Computed values

c-C(CH2CH2)CHCHCHCH/Mo(110) / rev-vdW-DF2 / net atoms-in-molecules (AIM) charge of the adsorbate -1.38 e / adsorption-induced work function shift Δφ for a surface area of 1.12 nm² per adsorbate -0.81 eV / highest unscaled harmonic adsorbate frequency ω_max 3051 cm^-1
cyclo[CH(SiI)CHCHCHCH]/CsCl-type RuSi(110) (Ru/Si termination) / rev-vdW-DF2 / net atoms-in-molecules (AIM) charge of the adsorbate -0.05 e / adsorption-induced work function shift Δφ for a surface area of 0.97 nm² per adsorbate -0.44 eV / highest unscaled harmonic adsorbate frequency ω_max 3101 cm^-1
adsorbed MoF6 on hydroxylated anatase-TiO2(001), 4.7 terminal OH/nm², molecular adsorbate, areal density 0.78 nm⁻² / r²SCAN+rVV10 (remark: the real surface's reconstruction is left out; at best metastable, as a reacted form is lower in r2SCAN+rVV10) / net QTAIM charge of the adsorbate -0.44 e / adsorbate-induced shift of the vacuum level 0.33 eV
OSiO adsorbate on the Al/Ir-terminated IrAl(110) facet / rev-vdW-DF2 / net atoms-in-molecules (AIM) charge of the adsorbate -0.82 e / adsorption-induced work function shift Δφ for a surface area of 1.02 nm² per adsorbate 0.49 eV / highest unscaled harmonic adsorbate frequency ω_max 984 cm^-1
CH3N(C)CH3 adsorbed on Cu(111) / rev-vdW-DF2 / net atoms-in-molecules (AIM) charge of the adsorbate -0.21 e / adsorption-induced work function shift Δφ for a surface area of 0.9 nm² per adsorbate -1.28 eV / highest unscaled harmonic adsorbate frequency ω_max 3044 cm^-1
SiH2I2 adsorbed on hydroxylated bixbyite Y2O3(111), with 3.1 bridging OH per nm², coverage 0.52 per nm², intact / r²SCAN+rVV10 (remark: at best metastable, as a reacted form is lower in r2SCAN+rVV10) / net QTAIM charge of the adsorbate -0.03 e / adsorbate-induced shift of the vacuum level 1.02 eV
trimethylchlorosilane adsorbed on clean MgO(100), molecular adsorbate, areal density 0.71 nm⁻² / r²SCAN+rVV10 (remark: at best metastable, as a reacted form is lower in r2SCAN+rVV10) / net QTAIM charge of the adsorbate -0.05 e / adsorbate-induced shift of the vacuum level -0.40 eV
CH2OH on the (111) surface of rhodium / rev-vdW-DF2 / net atoms-in-molecules (AIM) charge of the adsorbate -0.07 e / adsorption-induced work function shift Δφ for a surface area of 1.01 nm² per adsorbate -0.49 eV / highest unscaled harmonic adsorbate frequency ω_max 3508 cm^-1
F adsorbed on the clean a-InGaZnO4 surface, θ = 0.86 nm⁻² / r²SCAN+rVV10 (remark: one small patch, and a learned potential made the glass) / net QTAIM charge of the adsorbate -0.77 e / adsorbate-induced shift of the vacuum level -0.03 eV / unsigned net spin moment of the adsorbate by Hirshfeld population analysis 0.00 Bohr magnetons
I2 adsorbed on hydroxylated α-Al2O3(0001) with 15.3 × 10¹⁴ bridging OH per cm², molecular adsorbate, areal density 0.73 nm⁻² / r²SCAN+rVV10 / net QTAIM charge of the adsorbate -0.10 e / adsorbate-induced shift of the vacuum level 0.86 eV
RuO(Me-amd) adsorbed on the Ru(10-11) surface, Me-amd: N,N'-dimethylacetamidinate / rev-vdW-DF2 / net atoms-in-molecules (AIM) charge of the adsorbate -1.23 e / adsorption-induced work function shift Δφ for a surface area of 0.93 nm² per adsorbate -1.24 eV / highest unscaled harmonic adsorbate frequency ω_max 3023 cm^-1
Ti(cyclo[CCHCHCHCHCH]) adsorbed on Si-terminated C49-TiSi2(021) (axes a < c < b) / rev-vdW-DF2 / net atoms-in-molecules (AIM) charge of the adsorbate 0.14 e / adsorption-induced work function shift Δφ for a surface area of 1.36 nm² per adsorbate -0.66 eV / highest unscaled harmonic adsorbate frequency ω_max 3112 cm^-1
CH3C(C)NH2 on the (0001) surface of cobalt / rev-vdW-DF2 / net atoms-in-molecules (AIM) charge of the adsorbate -0.53 e / adsorption-induced work function shift Δφ for a surface area of 0.85 nm² per adsorbate -1.10 eV / highest unscaled harmonic adsorbate frequency ω_max 3395 cm^-1
CH2CHCHC on the γ-TiAl(110) surface terminated by Al / rev-vdW-DF2 / net atoms-in-molecules (AIM) charge of the adsorbate -2.41 e / adsorption-induced work function shift Δφ for a surface area of 1.37 nm² per adsorbate -0.20 eV / highest unscaled harmonic adsorbate frequency ω_max 3035 cm^-1
MeSH adsorbed on 4H-SiC(0001), with one OH on each top Si atom, coverage 1.02 per nm², intact / r²SCAN+rVV10 (remark: an idealized termination) / net QTAIM charge of the adsorbate 0.04 e / adsorbate-induced shift of the vacuum level -0.07 eV
HNMe2-adsorbed clean Pt(111) slab, molecular adsorbate, areal density 0.94 nm⁻² / r²SCAN+rVV10 / net QTAIM charge of the adsorbate 0.28 e / adsorbate-induced work function change -1.30 eV
adsorbed SiCl2 on a fluorinated monoclinic HfO2 (-111) surface carrying 18.3 F atoms per nm², molecular adsorbate, areal density 0.76 nm⁻² / r²SCAN+rVV10 (remark: the surface is metastable, as it has a lower form) / net QTAIM charge of the adsorbate 0.05 e / adsorbate-induced shift of the vacuum level 0.31 eV
SiH2SiH2 adsorbed on the Si-terminated CoSi2(111) surface / rev-vdW-DF2 (remark: a bond is so stretched that an adsorbate may be little more than its pieces; some starts fell apart, so it may be short-lived) / net atoms-in-molecules (AIM) charge of the adsorbate 0.26 e / adsorption-induced work function shift Δφ for a surface area of 1.12 nm² per adsorbate -0.30 eV / highest unscaled harmonic adsorbate frequency ω_max 2129 cm^-1
NH3 adsorbed on the bare (100) facet of Ni, molecular adsorbate, areal density 1.04 nm⁻² / r²SCAN+rVV10 / net QTAIM charge of the adsorbate 0.12 e / adsorbate-induced work function change -0.98 eV / unsigned net spin moment of the adsorbate by Hirshfeld population analysis 0.02 Bohr magnetons
HCl adsorbed on low-cristobalite SiO2(101) with a surface F density of 4.9 nm⁻², molecular adsorbate, areal density 0.61 nm⁻² / r²SCAN+rVV10 / net QTAIM charge of the adsorbate 0.01 e / adsorbate-induced shift of the vacuum level -0.01 eV
atomic N adsorbed on Sc/Si-terminated ScSi(010) (axes c < a < b) / rev-vdW-DF2 / net atoms-in-molecules (AIM) charge of the adsorbate -1.75 e / adsorption-induced work function shift Δφ for a surface area of 1.16 nm² per adsorbate 0.24 eV / highest unscaled harmonic adsorbate frequency ω_max 504 cm^-1
Mo(PF3)4 adsorbed on Si-terminated Mo5Si3(110) / rev-vdW-DF2 (remark: some starts fell apart, so it may be short-lived) / net atoms-in-molecules (AIM) charge of the adsorbate -0.36 e / adsorption-induced work function shift Δφ for a surface area of 1.68 nm² per adsorbate 0.63 eV / highest unscaled harmonic adsorbate frequency ω_max 857 cm^-1
CH3C(CH)CH adsorbed on W(110) / rev-vdW-DF2 / net atoms-in-molecules (AIM) charge of the adsorbate -1.32 e / adsorption-induced work function shift Δφ for a surface area of 1.14 nm² per adsorbate -0.49 eV / highest unscaled harmonic adsorbate frequency ω_max 3023 cm^-1
c-C(CHCH2)CHCHCHCH/Ir(111) / rev-vdW-DF2 / net atoms-in-molecules (AIM) charge of the adsorbate -0.24 e / adsorption-induced work function shift Δφ for a surface area of 1.03 nm² per adsorbate -1.24 eV / highest unscaled harmonic adsorbate frequency ω_max 3102 cm^-1